Task: estimate the r2SCAN meta-GGA result for a Ga atom (bonded to 4 O; 2.63 Å from the defect) at an O vacancy holding two H (charge +2; as one H on metal and a hydroxyl; the missing O was bonded to 3 Ga; nearest metals Ga at 1.8 Å, Ga at 1.9 Å, Ga at 2.2 Å, Ga at 2.8 Å and Ga at 2.9 Å) in amorphous Ga2O3 (a-Ga2O3) (remark: such values missed their lab check; a learned potential made the glass).
Answer: quadrupole interaction constant C_Q of the ⁷¹Ga nucleus 28.2 MHz and electric field gradient asymmetry parameter 0.24

Task: estimate the LAK on r2SCAN geometries result for a Ga atom (bonded to 4 O at 1.83 to 1.92 Å) in amorphous InGaZnO4 quenched at 270 K/ps (defect-free, quenched sample 4) (remark: such values missed their lab check; a learned potential made the glass).
Answer: quadrupole interaction constant C_Q of the ⁷¹Ga nucleus 17.6 MHz

Q: What does LAK on r2SCAN geometries give for a Ga atom (with a share of the trapped electrons; neighbours O at 1.85, 1.89 and 1.99 Å; nearest metal Ga at 2.53 Å; 1.61 Å from the defect) at an O vacancy (charge 0; the missing O was bonded to 3 Ga; nearest metals Ga at 1.4 Å, Ga at 1.6 Å, Ga at 3.3 Å, Zn at 3.3 Å and Zn at 3.3 Å) in amorphous 1:3:2 indium-gallium-zinc oxide (remark: such values missed their lab check; a learned potential made the glass)?
A: The quadrupole interaction constant C_Q of the ⁷¹Ga nucleus is 29.7 MHz and the electric field gradient asymmetry parameter is 0.11.

Task: estimate the r2SCAN meta-GGA result for a Ga atom (neighbours O at 1.86, 1.88 and 1.90 Å; H at 1.58 Å; nearest metal Zn at 3.08 Å; 1.58 Å from the defect) at interstitial H (charge -1; as H on metal; nearest metals Ga at 1.6 Å, In at 2.5 Å, Zn at 3.3 Å, Zn at 3.3 Å and In at 3.3 Å) in amorphous 2:2:1 indium-gallium-zinc oxide (remark: such values missed their lab check; a learned potential made the glass; usually not the lowest form at this charge).
Answer: quadrupole interaction constant C_Q of the ⁷¹Ga nucleus -15.3 MHz and electric field gradient asymmetry parameter 0.40